DFT results

[HSE] SrPb3Ti4O12 (Amm2), neutral lead vacancy (site 1 of 3), supercell size: 40 atoms, reference: pure elements (remark: doubtful: it relaxed to a cell whose proportions differ from the given one's by over 8%): E_f = 4.1 eV
[HSE] CaSc2Zr3N6 (P-1), neutral H interstitial, 36-atom cell, from the pure elements (remark: doubtful: it includes the strain energy of another functional's geometry): E_f = 1.1 eV
[vdW-DF3-opt2] LaZrGe (P4/nmm), neutral La interstitial, 24-atom cell, from the pure elements (remark: doubtful: it includes the strain energy of another functional's geometry): E_f = 1.4 eV
[GGA-PBEsol] In7GaP4As4 (Pmm2), neutral O interstitial, 32-atom cell, from the pure elements: E_f = -1.4 eV
[vdW-DF-cx] ZrTa3Ir4Si4 (Pm), neutral iridium vacancy (site 3 of 4), supercell size: 24 atoms, reference: pure elements (remark: doubtful: it includes the strain energy of another functional's geometry): E_f = 2.9 eV
[WC] YRhPtSi2 (P4/nmm), neutral Y vacancy, 40-atom cell, from the pure elements (remark: doubtful: it includes the strain energy of another functional's geometry): E_f = 4.7 eV
[HSE] SrTiF5 (C2/c), neutral antisite titanium on the strontium sublattice, supercell size: 28 atoms, reference: pure elements (remark: doubtful: it includes the strain energy of another functional's geometry): E_f = 3.1 eV
[r²SCAN] InAlSb2 (P-4m2), neutral antisite antimony on the aluminum sublattice, supercell size: 32 atoms, reference: pure elements: E_f = 1.9 eV
[r²SCAN] CaRh6As4 (P-6m2), neutral rhodium vacancy (4-fold site), supercell size: 33 atoms, reference: pure elements: E_f = 0.9 eV
[PET-OMAD-S (machine-learned potential)] MgRh2Al (P4/mmm), neutral antisite aluminum on the magnesium sublattice, supercell size: 32 atoms, reference: pure elements: E_f = -1.4 eV
[HSE] BaMo6Te8 (R-3), neutral antisite molybdenum on the tellurium sublattice (3-fold site), supercell size: 30 atoms, reference: pure elements (remark: doubtful: it includes the strain energy of another functional's geometry): E_f = 3.8 eV
[DFT-LDA] Ti4Fe3Pd (P4/mmm), neutral iron vacancy (site 3 of 3), supercell size: 32 atoms, reference: pure elements (remark: doubtful: it includes the strain energy of another functional's geometry): E_f = 1.7 eV